Computed values

VTeS (P2/m), spins alternating (010) planes; HISS; magnetization M: 0.1 μ_B/atom
monoclinic Au3AgPd4V4 (C2, monoclinic), +0.5% biaxial strain in the (001) plane; r2SCAN meta-GGA; magnetization M: 0.6 μ_B/atom
orthorhombic Pt2CoMo (Pmm2, orthorhombic), spins parallel; WC; magnetization M: 0.5 μ_B/atom
monoclinic Mo2VS4 (C2/m, monoclinic); DFT (PBEsol); magnetization M: 0.2 μ_B/atom
orthorhombic Mn2FeSi2 (Immm, orthorhombic), on the lattice of FeTi2Si2; TM; magnetization M: 1.5 μ_B/atom
tetragonal GaNi2Ru (P4/mmm, tetragonal); DFT (PBEsol) (remark: doubtful); magnetization M: 0.1 μ_B/atom
rhombohedral PtCoW2Nb4 (R-3m, rhombohedral); r2SCAN meta-GGA; magnetization M: 0.1 μ_B/atom
monoclinic CrInO2 (C2/m, monoclinic), -0.75% biaxial strain in the (010) plane; r2SCAN meta-GGA; magnetization M: 0.0 μ_B/atom